Calculated properties

crystal, space group, system, method, density of states within about 0.2 eV of the Fermi energy [states/eV per atom], spin polarisation in the vicinity of the Fermi level [%], maximum atom-resolved spin moment [μ_B]
MgMnGe, "P4/nmm, no. 129", "(100) surface, d_slab = 9.6 Å", r2SCAN+rVV10, 0.489, -22.59, 3.356